{"compound": "Si2N2O (amorphous, surface groups per nm²: 1.7 NH2, 3.4 OH, 3.4 NH)", "system": "etch step (*NH)2(*O)Si(OH) + HCl(g) → (*NH)2SiCl(OH) + *OH (HCl breaking the Si-O back bond), fourfold-coordinated Si, initially 1.62/1.66 Å from its O neighbors and 1.70/1.73 Å from its N neighbors, 1.66 Å bond dissociates, 1.18 nm² simulation cell", "method": "HSE06-D3(BJ)//r²SCAN+rVV10", "remark": "not checked against measurements; its edge-sharing tetrahedra may be unusually reactive; one patch of a glass that a learned potential made; one site of one small amorphous model; the surface is metastable, as it has a lower form", "reaction energy (from the separated reactants to the product) [eV]": -0.01}
{"compound": "the reaction CH2CCN* → CH2CC* + N* on Al/Cu-terminated θ-CuAl2(101)", "method": "r²SCAN+rVV10//rev-vdW-DF2", "remark": "not checked against measurements; the surface itself rearranges", "reaction energy (each species adsorbed separately) [eV]": -0.67}
{"compound": "amorphous-phase ZrSiO4", "system": "reaction Si-O + H2 → Si-H + H-O of one molecule with one Si-O bond, typical-bond average, N = 3", "method": "rev-vdW-DF2 on r²SCAN+rVV10 geometries", "remark": "the same calculation in r2SCAN+rVV10 missed its lab check on reaction energies; a learned potential made the glass; the search is unsure in glasses with a metal; at some sites the attacked bond doesn't fully break", "reaction energy (from the free gas and the empty glass, negative if favourable) [eV]": 1.83}
{"compound": "BPSG dielectric containing three boron and two phosphorus atoms per 14 silicon atoms (represented by Si28B6P4O75)", "system": "reaction Si-O + H2S → Si-SH + H-O of one molecule with one Si-O bond, attack on the Si of an SiO4 unit at one 1.62 Å bond chosen for a low saddle point, leaving O shared by 2 Si with a bridging angle of 144°", "method": "r²SCAN on r²SCAN+rVV10 geometries", "remark": "the same calculation in r2SCAN+rVV10 missed its lab check on reaction energies; the glass is a bond-switching model", "reaction energy (from the free gas and the empty glass, negative if favourable) [eV]": 0.86}
{"compound": "clean hexagonal La2O3(0001)", "system": "etch step *OH + *OH → *O + H2O(g) (H2O forming from OH and a neighbouring OH; once the site has reacted with 2 HBr), 1.20 nm² surface cell", "method": "RPBE//r²SCAN+rVV10", "remark": "not checked against measurements; the initial surface may have a lower form; the product is barely a minimum", "reaction energy (to the adsorbed products, before desorption) [eV]": 1.21}
{"compound": "the reaction SiBr2CH3* → SiBrCH3* + Br* on Si-terminated ZrSi2(021) (axes c < a < b)", "method": "rev-vdW-DF2", "remark": "not checked against measurements", "reaction energy (each species adsorbed separately) [eV]": -0.70}
{"compound": "amorphous La2Si2O7", "system": "reaction Si-O + NH3 → Si-NH2 + H-O of one molecule with one Si-O bond, mean over 2 typical bonds", "method": "r²SCAN+rVV10", "remark": "this method missed its lab check on reaction energies; a learned potential made the glass; the search is unsure in glasses with a metal; at some sites the attacked bond doesn't fully break; at some sites it includes a lasting rearrangement of the glass", "reaction energy (from the free gas and the empty glass, negative if favourable) [eV]": 0.94}
{"compound": "β-Si3N4(0001) slab with 6.0 NH2 and 6.0 NH surface sites per nm²", "system": "reaction N-H* + N-Ga(NH2)2* → (N)2Ga(NH2)* + NH3 (condensation; following N-H* + GaMe3 → N-GaMe2* + CH4 and then N-GaMe2* + NH3 → N-GaMe(NH2)* + CH4 and then N-GaMe(NH2)* + NH3 → N-Ga(NH2)2* + CH4; the grafted Ga is bonded to one N and one NH2 of the surface), 1.50 nm² supercell", "method": "rev-vdW-DF2//r²SCAN+rVV10", "remark": "not checked against measurements", "reaction energy (to the separated products) [eV]": 0.88, "reaction energy (to the separated products, at the best site found) [eV]": 0.36, "reaction energy (to the adsorbed products, before desorption) [eV]": 0.11, "desorption energy of the gaseous product [eV]": 0.77}
{"compound": "CH3OH(a) → CH2OH(a) + H(a) on the Ru(0001) surface with a preadsorbed chlorine density of 5.9 atoms/nm²", "system": "surface cell area 1.02 nm²", "method": "RPBE//rev-vdW-DF2", "remark": "not checked against measurements", "reaction energy (each species adsorbed separately) [eV]": 0.47}
{"compound": "the reaction CH2CN* → CH2* + CN* on Hf/N-terminated HfN(100)", "method": "r²SCAN+rVV10//rev-vdW-DF2", "remark": "not checked against measurements", "reaction energy (each species adsorbed separately) [eV]": 0.50}
{"compound": "dissociation of adsorbed SiH2N(CH3)2 into adsorbed N(CH3)2 and SiH2 on Ni/Si-terminated NiSi(010) (lattice parameters b < a < c)", "method": "optB88-vdW//rev-vdW-DF2", "remark": "not checked against measurements", "reaction energy (each species adsorbed separately) [eV]": -0.13}
{"compound": "SiH2(CH3)2* dissociation into SiH2CH3* and CH3* on W(110)", "method": "RPBE//rev-vdW-DF2", "remark": "not checked against measurements", "reaction energy (each species adsorbed separately) [eV]": -0.55}
{"compound": "otherwise H-covered Si(110)", "system": "reaction Cl* + H* → HCl(g) (recombinative desorption) at two top atoms that face each other across a trough (Ge-Cl and Ge-H), 1.25 nm² cell", "method": "rev-vdW-DF2//r²SCAN+rVV10", "remark": "not checked against measurements", "reaction energy (to the separated products) [eV]": 2.29}
{"compound": "reaction SiHCl3* → SiHCl2* + Cl* on Si-terminated tetragonal MoSi2(112) precovered with 3.6 (Cp) per nm²", "system": "surface cell area 1.65 nm²", "method": "rev-vdW-DF2", "remark": "not checked against measurements; the layer rearranges into a higher form than its reference, and a lower one may exist; the search may have missed a lower arrangement of the layer", "reaction energy (each species adsorbed separately) [eV]": 0.07}
{"compound": "fluorinated α-Al2O3(0001) with 15.3×10¹⁴ F/cm²", "system": "ligand transfer F* + Al(CH3)3 → CH3* + AlF(CH3)2, which hands CH3 to a top Al atom (originally bonded to 3 O and 3 F; already with 1 CH3 in place of as many F), 1.37 nm² surface cell", "method": "r²SCAN+rVV10", "remark": "not checked against measurements; a surface atom is also pulled from its site; other bonds change too; the product has a lower form", "reaction energy (from the separated reactants to the separated products) [eV]": 2.84, "desorption energy of the gaseous product [eV]": 2.55}
{"compound": "InN(0001) 2×2 (N adatoms, H-covered)", "system": "reaction CH3(g) + H* → CH4(g) (abstraction by a radical) at a surface N adatom, 1.30 nm² surface cell", "method": "r²SCAN+rVV10", "remark": "not checked against measurements", "reaction energy (from the separated reactants to the separated products) [eV]": 0.08, "reaction energy (from the separated reactants to the adsorbed products, before desorption) [eV]": -0.01, "desorption energy of the gaseous product [eV]": 0.09}
{"compound": "elementary step *Si(CH3)3(OC(CH3)(CHC(CH3)(O))) → *Si(CH3)2(OC(CH3)(CHC(CH3)(O))) + *CH3 over Cu(111)", "method": "RPBE//rev-vdW-DF2", "remark": "not checked against measurements", "reaction energy (each species adsorbed separately) [eV]": 1.20}
{"compound": "reaction Cu(CH3)* → Cu* + CH3* on Al/Cu-terminated η2-CuAl(001) (axes b < c < a)", "method": "optB88-vdW//rev-vdW-DF2", "remark": "this method puts whole depositions too far uphill", "reaction energy (each species adsorbed separately) [eV]": 0.00}
{"compound": "the reaction Al(acac)(CH3)2* → Al(CH3)2* + acac* on Al-terminated Ni2Al3(10-11)", "system": "acac: acetylacetonate", "method": "rev-vdW-DF2", "remark": "this method puts whole depositions too far uphill", "reaction energy (each species adsorbed separately) [eV]": 0.60}
{"compound": "hydroxylated monoclinic HfO2(-111), with 2.3 terminal OH, 2.3 bridging OH and 2.3 H2O per nm²", "system": "reaction O-H* + SiCl4 → O-SiCl3* + HCl (first ligand exchange), 1.31 nm² cell", "method": "rev-vdW-DF2//r²SCAN+rVV10", "remark": "not checked against measurements; other bonds change too", "reaction energy (from the separated reactants to the separated products) [eV]": -0.17}
{"compound": "otherwise Cl-saturated Ge(001)(2×1)", "system": "reaction CH3* + H* → CH4(g) (recombinative desorption) at the two atoms of one dimer (Ge-CH3 and Ge-H), 2.56 nm² surface cell", "method": "HSE06-D3(BJ)//r²SCAN+rVV10 with a ωB97M-V cluster correction", "remark": "not checked against measurements", "reaction energy (to the separated products) [eV]": 1.23, "reaction energy (to the adsorbed products, before desorption) [eV]": 0.91, "desorption energy of the gaseous product [eV]": 0.31}
{"compound": "monoclinic ZrO2(-111) hydroxylated to 4.5 bridging OH/nm²", "system": "reaction O-H* + Zr(MeCp)2Me(OMe) → O-Zr(MeCp)2Me* + MeOH (first ligand exchange), 1.33 nm² supercell", "method": "HSE06-D3(BJ)//r²SCAN+rVV10", "remark": "not checked against measurements", "reaction energy (from the separated reactants to the separated products) [eV]": -1.34, "reaction energy (from the separated reactants to the adsorbed products, before desorption) [eV]": -1.60, "desorption energy of the gaseous product [eV]": 0.25}
{"compound": "the reaction CHCCH(O)CHCCH* → CHCCHCH(O)CC* + H* on Rh(100)", "method": "RPBE//rev-vdW-DF2", "remark": "not checked against measurements", "reaction energy (each species adsorbed separately) [eV]": 0.29}
{"compound": "SiOCN (amorphous, 11 at% H, model formula Si40O40N18C10H14)", "system": "reaction Si-N + CH3OH → Si-OCH3 + H-N of one molecule with one Si-N bond, one representative scissile bond of 1.72 Å making angles of 122° and 127° at N, first shells: 2 O and 2 N around the attacked Si, 3 Si around the leaving N", "method": "r²SCAN on r²SCAN+rVV10 geometries", "remark": "the same calculation in r2SCAN+rVV10 missed its lab check on reaction energies; the glass is a bond-switching model; other bonds change too; the attacked bond doesn't fully break", "reaction energy (from the free gas and the empty glass, negative if favourable) [eV]": 1.39}